DFT results

An In atom (bonded to 5 O; 3.35 Å from the defect) at interstitial H (charge +1; as a hydroxyl; nearest metals Ga at 2.5 Å, In at 2.6 Å, In at 2.6 Å, In at 2.8 Å and Zn at 3.2 Å) in amorphous In-Ga-Zn oxide (In:Ga:Zn = 2:3:1) was studied in DFT-r2SCAN (remark: not checked against measurements; a learned potential made the glass; includes a lasting rearrangement of the glass; without the cell's charged background, about 0.2 eV higher per unit of positive charge; with the core hole its sign may differ), where its In 1s binding energy shift in the initial-state approximation, relative to the In mean in the pristine film equals 0.28 eV and its ΔE_B(In 1s, initial state) with respect to the same site in the defect-free cell equals 0.09 eV.
An In atom (bonded to 6 O; 3.76 Å from the defect) at interstitial H (charge -1; as a hydroxyl; nearest metals Ga at 2.5 Å, In at 2.7 Å, Ga at 2.7 Å, In at 2.9 Å and Ga at 3.1 Å) in amorphous In-Ga-Zn oxide (In:Ga:Zn = 3:1:1) was studied in DFT-r2SCAN (remark: not checked against measurements; a learned potential made the glass; it may ionize in a larger cell; metals trap two of the electrons, and in HSE06 such forms are almost never as stable as charge +1; includes a lasting rearrangement of the glass; without the cell's charged background, about 0.2 eV higher per unit of positive charge; with the core hole its sign may differ), where its In 1s binding energy shift in the initial-state approximation, relative to the In mean in the pristine film equals 0.03 eV and its ΔE_B(In 1s, initial state) with respect to the same site in the defect-free cell equals 0.02 eV.
An In atom (bonded to 6 O; 2.51 Å from the defect) at interstitial H (charge -1; as a hydroxyl; nearest metals In at 2.5 Å, In at 2.6 Å, In at 2.6 Å, In at 2.7 Å and In at 3.0 Å) in amorphous form of In2O3 was studied in DFT-r2SCAN (remark: not checked against measurements; a learned potential made the glass; it may ionize in a larger cell; metals trap two of the electrons, and in HSE06 such forms are almost never as stable as charge +1; includes a lasting rearrangement of the glass; without the cell's charged background, about 0.2 eV higher per unit of positive charge; with the core hole its sign may differ), where its In 1s binding energy shift in the initial-state approximation, relative to the In mean in the pristine film equals 0.09 eV and its ΔE_B(In 1s, initial state) with respect to the same site in the defect-free cell equals 0.27 eV.
Within DFT-r2SCAN, an In atom (bonded to 6 O; 2.92 Å from the defect) at interstitial H (charge -1; as H on metal; nearest metals Ga at 1.7 Å, Zn at 1.7 Å, Ga at 2.4 Å, In at 2.9 Å and In at 2.9 Å) in amorphous InGaZnO_x (In/Ga/Zn molar ratio 3/2/1) (remark: not checked against measurements; a learned potential made the glass; usually not the lowest form at this charge; without the cell's charged background, about 0.2 eV higher per unit of positive charge; with the core hole its sign may differ) is found to have an In 1s binding energy shift in the initial-state approximation, relative to the In mean in the pristine film of 0.10 eV and a ΔE_B(In 1s, initial state) with respect to the same site in the defect-free cell of -0.27 eV.